DFT results

LaY2Te4 (Cmcm)
functional: r²SCAN+rVV10
mass density: 5.93 g/cc
decomposition energy ΔE_d (compound minus competing phases): 20 meV/atom
E_coh per atom: 5.00 eV atom⁻¹
density of states at the Fermi energy: 0.40 per eV per atom

CrOF (Pmmn)
functional: r2SCAN
mass density: 4.34 g/cc
decomposition energy ΔE_d (compound minus competing phases): 42 meV/atom
E_coh per atom: 5.09 eV atom⁻¹

Zn₂SnS₄ (I4̄)
functional: r²SCAN+rVV10
mass density: 4.09 g/cc
decomposition energy ΔE_d (compound minus competing phases): 51 meV/atom
E_coh per atom: 3.46 eV atom⁻¹

RbNiAsO4 (R-3)
functional: r²SCAN+U
mass density: 4.35 g/cc
decomposition energy ΔE_d (compound minus competing phases): -41 meV/atom

MgRuSb (F-43m)
functional: r²SCAN+rVV10
mass density: 6.96 g/cc
decomposition energy ΔE_d (compound minus competing phases): 209 meV/atom
E_coh per atom: 3.91 eV atom⁻¹
density of states at the Fermi energy: 0.61 per eV per atom

UFeAl₂ (Cmcm)
functional: r2SCAN
mass density: 8.49 g/cc
decomposition energy ΔE_d (compound minus competing phases): -11 meV/atom
E_coh per atom: 4.60 eV atom⁻¹
density of states at the Fermi energy: 0.51 per eV per atom

TiSn₄O₁₀ (P1̄)
functional: r2SCAN
mass density: 6.43 g/cc
decomposition energy ΔE_d (compound minus competing phases): 21 meV/atom
E_coh per atom: 5.21 eV atom⁻¹

Ga₂GeI₈ (C2/m)
functional: r²SCAN+rVV10
mass density: 4.62 g/cc
decomposition energy ΔE_d (compound minus competing phases): 11 meV/atom
E_coh per atom: 2.43 eV atom⁻¹

CuAu-type NiPt, spin polarisation off
functional: r2SCAN
mass density: 16.31 g/cc
E_coh per atom: 5.23 eV atom⁻¹
density of states at the Fermi energy: 1.88 per eV per atom

Sr₈Y₃Cu₈ScNb₄O₃₂ (P1)
functional: r²SCAN+U
mass density: 5.78 g/cc
decomposition energy ΔE_d (compound minus competing phases): 36 meV/atom

CaAg₆Al₂ (P4/mmm)
functional: r2SCAN
mass density: 7.10 g/cc
decomposition energy ΔE_d (compound minus competing phases): 68 meV/atom
E_coh per atom: 3.06 eV atom⁻¹
density of states at the Fermi energy: 0.34 per eV per atom

Y₅BS₄ (I4/m)
functional: r²SCAN+rVV10
mass density: 4.67 g/cc
decomposition energy ΔE_d (compound minus competing phases): 6 meV/atom
E_coh per atom: 6.05 eV atom⁻¹
density of states at the Fermi energy: 0.27 per eV per atom